DFT results

[r²SCAN, of the electrons alone, at long wavelengths] C4HN5 (P2_1/c): real part of the refractive index = 1.649, linear birefringence = 0.308
[r²SCAN, of the electrons alone, at long wavelengths] stibnite Sb2S3 (Pnma): real part of the refractive index = 3.342, linear birefringence = 0.907; vs expt.: refractive index 4.49 (stibnite, at 589.3 nm, lower of two directional values), size of the birefringence 0.22 (stibnite, single crystal, at 656 nm, difference of two measured principal indices)
[r²SCAN, of the electrons alone, at long wavelengths] V2O5 (C2/m): real part of the refractive index = 2.299, linear birefringence = 0.485; vs expt.: V2O5 (Pmmn): refractive index 2.42
[r²SCAN, of the electrons alone, at long wavelengths] KSi2O5H (C2/m): real part of the refractive index = 1.505, linear birefringence = 0.048; vs expt.: KSi2O5H (phase not stated): refractive index 1.48
[r²SCAN, of the electrons alone, at long wavelengths] ordered CaTe0.8S0.2 (Immm): real part of the refractive index = 2.383, linear birefringence = 0.008